Computed values

* monoclinic La$_2$AcWO$_6$Cl$_3$ (P2$_1$/m, monoclinic), (100) slab: r²SCAN+rVV10 surface energy per unit area 0.67 J/m²
* orthorhombic LiGeB$_6$ (Cmce, orthorhombic), (110) slab: r2SCAN surface energy per unit area 2.39 J/m²
* tetragonal titanium diantimonide (TiSb$_2$) (I4/mcm, tetragonal), (211) slab: r²SCAN+rVV10 surface energy per unit area 1.18 J/m²
* Cr2GeO6 (Cmmm), (100) surface: r2SCAN surface energy per unit area 1.07 J/m²
* Ti3O (P-31c), (11-23) surface: r²SCAN+rVV10 surface energy per unit area 2.38 J/m²
* hexagonal copper monoselenide (CuSe) (P6$_3$mc, hexagonal), (10$\bar{1}$2) slab: r2SCAN surface energy per unit area 0.44 J/m²
* trigonal InGaTeO$_6$ (P321, trigonal), (03$\bar{3}$2) slab: r2SCAN surface energy per unit area 1.44 J/m²
* triclinic BPO$_4$NH$_3$ (P1, triclinic), (001) slab: r²SCAN+D4 (remark: may be polar) surface energy per unit area 0.73 J/m²
* KGaTe2 (I4/mcm), (110) surface: r2SCAN surface energy per unit area 0.20 J/m²
* monoclinic ZnBeGaPN$_4$ (Pc, monoclinic), (110) slab: r2SCAN (remark: may be polar) surface energy per unit area 1.67 J/m²
* monoclinic Co$_5$NiPt$_2$ (P2/m, monoclinic), (001) slab: r2SCAN surface energy per unit area 1.45 J/m²
* LaBi5S8 (Pm), (001) surface: r²SCAN+rVV10 surface energy per unit area 0.14 J/m²
* tetragonal MgBeTe$_2$ (I$\bar{4}$2d, tetragonal), (102) slab: r²SCAN+rVV10 surface energy per unit area 0.48 J/m²
* LaBiO2Te (I4mm), (116) surface: r²SCAN+rVV10 surface energy per unit area 0.83 J/m²
* cubic Os$_2$ZrSi (Fm$\bar{3}$m, cubic), (311) slab: r2SCAN surface energy per unit area 2.32 J/m²
* monoclinic NaNi$_2$AlO$_6$ (P2/m, monoclinic), (001) slab, nonmagnetic calculation: r²SCAN+U+rVV10 (remark: may be polar) surface energy per unit area 0.47 J/m²
* cubic Fe$_3$Pd (Fm$\bar{3}$m, cubic), (110) slab: r2SCAN surface energy per unit area 2.01 J/m²
* hexagonal Ti$_5$Si$_3$C (P6$_3$/mcm, hexagonal), (10$\bar{1}$2) slab: r2SCAN surface energy per unit area 2.21 J/m²
* hexagonal Zr$_2$TaWC$_4$ (P6$_3$/mmc, hexagonal), (10$\bar{1}$0) slab: r2SCAN surface energy per unit area 2.35 J/m²
* rhombohedral In$_4$ZrS$_8$ (R3m, rhombohedral), (02$\bar{2}$1) slab: r²SCAN+rVV10 (remark: may be polar) surface energy per unit area 0.51 J/m²
* NaCoTiO4 (P21/m), (011) surface, no spin: r2SCAN surface energy per unit area 1.10 J/m²
* trigonal CaBe$_2$(NH$_3$)$_2$F$_6$ (P$\bar{3}$, trigonal), (0001) slab: r²SCAN+rVV10 surface energy per unit area 0.53 J/m²
* monoclinic AgMg$_8$Cd$_7$Te$_{16}$ (Pm, monoclinic), (210) slab: r2SCAN surface energy per unit area 0.29 J/m²
* trigonal Ni$_2$Ga$_2$Al (P$\bar{3}$m1, trigonal), (0001) slab, nonmagnetic calculation: r2SCAN surface energy per unit area 1.62 J/m²
* monoclinic Nb$_3$VWReB$_4$ (Pm, monoclinic), (111) slab: r2SCAN surface energy per unit area 3.34 J/m²
* tetragonal Cu$_6$GaGe (P4/mmm, tetragonal), (112) slab: r2SCAN surface energy per unit area 1.13 J/m²
* Fe2VAl (Fm-3m), (210) surface, no spin: r2SCAN surface energy per unit area 3.65 J/m²
* monoclinic copper(II) metavanadate (CuV$_2$O$_6$) (P2$_1$/c, monoclinic), (11$\bar{1}$) slab: r2SCAN (remark: perhaps lowered by a distortion) surface energy per unit area 0.66 J/m²
* trigonal NaAgGa$_2$O$_4$ (P$\bar{3}$m1, trigonal), (01$\bar{1}$3) slab: r2SCAN surface energy per unit area 0.96 J/m²
* rhombohedral Li$_4$SrSb$_2$ (R$\bar{3}$m, rhombohedral), (10$\bar{1}$1) slab: r²SCAN+rVV10 surface energy per unit area 0.59 J/m²
* Li2Zr3N4 (P3m1), (0001) surface: r2SCAN surface energy per unit area 0.17 J/m²
* orthorhombic zinc monouranate (ZnUO$_4$) (Pbcn, orthorhombic), (111) slab: r2SCAN surface energy per unit area 0.85 J/m²